Computed values

perovskite PbTiO3:Zr (6 Zr_Ti per 8 f.u.), single quasirandom atomic arrangement, relaxed to σij = 0 by HSE06 on r2SCAN+rVV10 geometries (remark: not checked against measurements) => energy of formation from the perovskites, 0.25 PbTiO3 + 0.75 PbZrO3 43.9 meV per formula unit